First-principles data

According to optB88-vdW//rev-vdW-DF2, the fragmentation of surface-bound Al(N(CH3)2)2Cl into the adsorbates Al(N(CH3)2)Cl and N(CH3)2 on γ-TiAl(110) terminated by aluminum (remark: the same calculation in rev-vdW-DF2 missed its lab check) has an activation barrier relative to the adsorbed reactant of 0.84 eV and a transition-state energy relative to the gas-phase reactant of -2.04 eV. According to r2SCAN, cleavage through a sheet of Ta on Cu sites in the (111) plane of Cu (space group #225) (4.52 Ta per nm² or 1 per 4 primitive cells of the plane, neutral cell, cut between atomic planes 2.06 Å apart, with Ta on the relaxed surface after cleaving) has a q_Bader(Ta) of 0.98 e, a nearest Ta–Cu separation of 2.531 Å and a height h_Ta above the highest host surface atom of 0.15 Å.